DFT results

Within N12, MgLaSn2 [I-42m] is found to have a density of states within about 0.4 eV of the Fermi level of 0.401 states/eV per atom.
A neutral W vacancy (VW) (next to 8 W) in TiW7 [Im-3m] (supercell of 32 atoms) was studied in optB88-vdW, where its density of states within about 0.4 eV of the Fermi level equals 0.607 states/eV per atom.
Within DFT (r2SCAN), V2CoNi3 [C2] is found to have a density of states within about 0.4 eV of the Fermi level of 0.989 states/eV per atom and an energy of mixing from VNi2 and VCo2 in the Immm structure of 33.57 meV/atom.
A neutral B vacancy (site 5 of 5) in AlB5P5As [Pm] (24-atom cell) was studied in DFT (PBEsol), where its density of states within about 0.4 eV of the Fermi level equals 0.191 states/eV per atom.
A neutral Hf vacancy (VHf) in K2HfTaO6 [Fm-3m] (supercell of 40 atoms) was studied in HSE03, where its density of states within about 0.4 eV of the Fermi level equals 0.644 states/eV per atom.
Pb at the Ti position (PbTi) in TiAl3N4 [I4/mmm] (12.5% Pb-doped) was studied in DFT (PBEsol), where its density of states within about 0.4 eV of the Fermi level equals 0.293 states/eV per atom.
Within r2SCAN+rVV10, Ga at the Al position (GaAl) in Heusler NbCo2Al [Fm-3m] (substituted fraction x = 1/8) is found to have a density of states within about 0.4 eV of the Fermi level of 0.244 states/eV per atom, a spin polarisation near the Fermi level of 90.18 %, a net spin moment of the cell of 16 μB and a largest spin moment on one atom of 1.185 μB.
TiTa4C4 [I4/m] was studied in HISS+SOC, where its density of states within about 0.4 eV of the Fermi level equals 0.253 states/eV per atom.
Within DFT (LDA), a neutral native Cu interstitial (Cu_i) in CaY2Cu6 [P6/mmm] (supercell of 27 atoms) is found to have a density of states within about 0.4 eV of the Fermi level of 0.583 states/eV per atom.
Within DFT (LDA), Al at the In position (AlIn) in Ge2BiInTe5 [P3m1] (substituted fraction x = 1/4) is found to have a density of states within about 0.4 eV of the Fermi level of 0.280 states/eV per atom.
Within DFT (PBEsol), Y2Ir3AuSi4 [C222] is found to have a density of states within about 0.4 eV of the Fermi level of 0.528 states/eV per atom.
Mg at the In position (MgIn) in Yb2Pd2In [P4/mbm] (substituted fraction x = 1/6) was studied in DFT (r2SCAN) (remark: doubtful: the average over energy may be far from the value at the Fermi level itself, and can even change the other way), where its density of states within about 0.4 eV of the Fermi level equals 5.154 states/eV per atom.
A neutral Cu vacancy (VCu) in PdCuAl2 [P4/mmm] (supercell of 32 atoms) was studied in WC, where its density of states within about 0.4 eV of the Fermi level equals 0.221 states/eV per atom.
Within DFT (PBEsol), Zr at the Ca position (ZrCa) in CaNi3Si2 [P6/mmm] (substituted fraction x = 1/6) is found to have a density of states within about 0.4 eV of the Fermi level of 0.589 states/eV per atom.
A neutral Sn vacancy (site 2 of 4) in Sn4Ge11Si [P3m1] (48-atom cell) was studied in DFT (r2SCAN), where its density of states within about 0.4 eV of the Fermi level equals 0.142 states/eV per atom.
Within mBEEF, Pd at the Si position (PdSi) in Hf3Si2 [P4/mbm] (substituted fraction x = 1/12) is found to have a density of states within about 0.4 eV of the Fermi level of 0.700 states/eV per atom.